Calculated properties

When a Ga DB (N_3 back-bonds) with added Cl, Si₃N₄ on polar Al₀.₂₅Ga₀.₇₅N, near-interface (depth 0.6 Å in Al₀.₂₅Ga₀.₇₅N from interface 1 between metal-polar (0001) Al₀.₂₅Ga₀.₇₅N and Si₃N₄) is calculated with HSE06 (remark: one site in one model; a metastable level; the glass itself may hold the carrier; a lower structure may be missing; the passivant also bonds to other atoms; the carrier is trapped on other atoms nearby; this method missed its lab check), the (+1/0) charge transition level above the VBM of Al₀.₂₅Ga₀.₇₅N is 0.81 eV. When an O-vacancy–2H complex near the interface of a SiO₂ overlayer on the polar Al₀.₂₅Ga₀.₇₅N faces (1.0 Å deep in a-SiO₂ beyond interface no. 1 (metal-polar Al₀.₂₅Ga₀.₇₅N(0001))) is calculated with HSE06 (remark: one site in one model; a metastable level; this method missed its lab check), the (+2/+1) charge transition level above the VBM of Al₀.₂₅Ga₀.₇₅N is 3.31 eV and the (+1/0) charge transition level above the VBM of Al₀.₂₅Ga₀.₇₅N is 0.92 eV. We ran HISS on an N dangling bond (backed by three Ga) with added F near the interface of Al2O3 on Al0.25Ga0.75N(0001) (1.2 Å into the Al0.25Ga0.75N from interface 2, the N face, (000-1), of Al0.25Ga0.75N against Al2O3) (remark: one site in one model; a lower structure may be missing; the passivant doesn't stay bonded at the defect; the defect moves or rebonds away from this site; its depth differs with its charge; the same calculation in HSE06 missed its lab check) and found that its (0/-1) charge transition level above the VBM of Al₀.₂₅Ga₀.₇₅N is 1.43 eV and its (-1/-2) charge transition level above the VBM of Al₀.₂₅Ga₀.₇₅N is 2.43 eV.